Q: What does PET-OMat-S (machine-learned potential) give for trigonal ZnMgO2 (P3m1, trigonal) (+3% biaxial strain parallel to (0001), zero out-of-plane strain)?
A: The energy relative to the unstrained cell is 18.53 meV/atom and the mean in-plane stress, positive in tension is 7.514 GPa.

Task: estimate the MACE-MPA-0 (machine-learned potential) result for tetragonal tungsten disilicide (I4/mmm, tetragonal) (uniaxial strain ε = -1% along [100]).
Answer: energy relative to the unstrained cell 1.863 meV/atom and uniaxial stress, positive in tension -4.390 GPa